Computed values

HISS run on Si DB (back-bond neighbors: 1 Ge, 1 O, 1 Si) near the SiO2/strained Si0.5Ge0.5(001) interface (in-plane lattice constant of Si), 0.7 Å into the Si0.5Ge0.5 from interface 2, total charge -1, reaction: Si-H + H in a bond of the channel → bare Si + H2 (remark: one path at one site in one model; the bonds that change differ from those named; the same calculation in HSE06 missed its lab check) finished: energy of the initial state relative to the neutral dangling bond alone, H2 in the gas and an electron at the conduction edge of Si0.5Ge0.5 = -0.39 eV, energy of the transition state relative to the neutral dangling bond alone, H2 in the gas and an electron at the conduction edge of Si0.5Ge0.5 = 0.99 eV